HSE06-D3(BJ)//r2SCAN+rVV10 gives the reaction Zr(tfac)3* + F* → Zr vacancy + ZrF(tfac)3(g) (tfac = trifluoroacetylacetonate) at a top Zr atom (originally bonded to 6 F) on β-ZrF4(100) (1.54 nm² cell) (remark: not checked against measurements; a state may be metastable; crowded by its periodic images) a desorption energy of the etching product of 3.43 eV. HSE06-D3(BJ)//r2SCAN+rVV10 predicts that the reaction Ni(THF)2* + 2 Cl* → NiCl2(THF)2(g) at the added Ni atom (originally bonded to 4 Cl) on NiCl2(10-14) with a single extra NiCl2 formula unit (surface area of 1.44 nm² per cell) (remark: not checked against measurements) has a desorption energy of the etching product of 1.97 eV. r2SCAN+rVV10 gives the reaction Hf(C2H5)* + 3 F* → Hf vacancy + HfF3(C2H5)(g) at a top Hf atom (originally bonded to 6 F) on HfF4(-111) (surface area of 1.78 nm² per cell) (remark: not checked against measurements) a desorption energy of the etching product of 2.95 eV. ωB97M-V//r2SCAN+rVV10 gives the reaction La(NMe2)3* → La vacancy + La(NMe2)3(g) at a top La atom (originally bonded to 8 Cl) on LaCl3(10-10) (surface area of 1.96 nm² per cell) (remark: not checked against measurements; a state may be metastable) a desorption energy of the etching product of 4.74 eV. rev-vdW-DF2//r2SCAN+rVV10 predicts that the reaction Al(dmae)2* + F* → Al vacancy + AlF(dmae)2(g) (dmae = 2-dimethylaminoethoxide) at a top Al atom (originally bonded to 5 F) on surface site with coordination number 5 on α-AlF3(01-12) (surface area of 1.92 nm² per cell) (remark: not checked against measurements; a state may be metastable) has a desorption energy of the etching product of 4.94 eV. ωB97M-V//r2SCAN+rVV10 gives the reaction Ga(HCOO)3* → Ga vacancy + Ga(HCOO)3(g) at a top Ga atom (originally bonded to 5 F) on glassy GaF3 (surface area of 1.39 nm² per cell) (remark: not checked against measurements; one site of one small amorphous model) a desorption energy of the etching product of 3.02 eV. RPBE//r2SCAN+rVV10 predicts that the reaction Mn(en)* + 2 Cl* → Mn vacancy + MnCl2(en)(g) (en = ethylenediamine) at a top Mn atom (originally bonded to 5 Cl) on MnCl2(10-14) (surface area of 1.58 nm² per cell) (remark: not checked against measurements) has a desorption energy of the etching product of 0.53 eV. RPBE//r2SCAN+rVV10 predicts that the reaction Ti(HCOO)* + 3 F* → Ti vacancy + TiF3(HCOO)(g) at a top Ti atom (originally bonded to 4 O and 2 F) on (101) facet of anatase TiO2, fluorinated with 10.3 F per nm² (surface area of 1.16 nm² per cell) (remark: not checked against measurements) has a desorption energy of the etching product of 0.91 eV. r2SCAN+rVV10 predicts that the reaction Sc(NMe2)3* → Sc vacancy + Sc(NMe2)3(g) at a top Sc atom (originally bonded to 6 F) on ScF3(100) at its sixfold site (1.62 nm² cell) (remark: not checked against measurements; a state may be metastable; includes a rearrangement of the surface; the vacancy's form may be peculiar to r2SCAN+rVV10) has a desorption energy of the etching product of 4.10 eV. r2SCAN+rVV10 gives the reaction ZrCl4* → Zr vacancy + ZrCl4(g) at a top Zr atom (originally bonded to 6 F; already out on the surface, 6.4 Å from its lattice site) on surface-fluorinated monoclinic ZrO2(-111) (F coverage: 18.0 atoms/nm²) (on a reconstructed surface, cell area 1.33 nm²) (remark: not checked against measurements; a state may be metastable; the surface has many rebuilt forms, and lower ones may exist; the surface is metastable, as it has a lower form) a desorption energy of the etching product of 2.09 eV. ωB97M-V//r2SCAN+rVV10 predicts that the reaction Mg(tfac)* + F* → Mg vacancy + MgF(tfac)(g) (tfac = trifluoroacetylacetonate) at a top Mg atom (originally bonded to 5 F) on MgF2(110) (surface area of 1.58 nm² per cell) (remark: not checked against measurements) has a desorption energy of the etching product of 5.71 eV. ωB97M-V//r2SCAN+rVV10 predicts that the reaction Al(THF)* + 3 F* → Al vacancy + AlF3(THF)(g) at a top Al atom (originally bonded to 3 F and 3 O) on F-terminated α-Al2O3(0001) (10.2 F/nm²) (on a reconstructed surface, cell area 1.37 nm²) (remark: not checked against measurements; the surface has many rebuilt forms, and lower ones may exist) has a desorption energy of the etching product of 5.24 eV. rev-vdW-DF2//r2SCAN+rVV10 predicts that the reaction Ba(NMe2)2* → Ba vacancy + Ba(NMe2)2(g) at a top Ba atom (originally bonded to 7 F) on BaF2(111) (1.48 nm² cell) (remark: not checked against measurements) has a desorption energy of the etching product of 4.45 eV. RPBE//r2SCAN+rVV10 gives the reaction CaH* + F* → Ca vacancy + CaHF(g) at a top Ca atom (originally bonded to 7 F) on CaF2(111) (1.52 nm² cell) (remark: not checked against measurements) a desorption energy of the etching product of 4.60 eV. RPBE//r2SCAN+rVV10 gives the reaction Cu(Me2amd)* → Cu vacancy + Cu(Me2amd)(g) (Me2amd = N,N'-dimethylacetamidinate) at a top Cu atom (originally bonded to 3 Cl) on CuCl(110) (surface area of 1.60 nm² per cell) (remark: not checked against measurements; the whole slab distorted, so it may not be the real surface) a desorption energy of the etching product of 1.74 eV. HSE06-D3(BJ)//r2SCAN+rVV10 predicts that the reaction Co(CH3)* + F* → Co vacancy + CoF(CH3)(g) at a top Co atom (originally bonded to 5 F) on CoF2(110) (surface area of 1.25 nm² per cell) (remark: not checked against measurements) has a desorption energy of the etching product of 3.36 eV.